Q: What does VASP (LDA) give for 20 nm Si with [As] = 1×10²⁰ cm⁻³ on a background of [B] = 1×10¹⁸ cm⁻³ (anneal: 1000 °C, 2 s)?
A: The distance the dopant is driven in is 2.85 nm, the Rsh is 569 Ω/sq, the junction steepness is 0.588 nm/decade and the electrically active surface concentration is 8.39 10¹⁹ cm⁻³.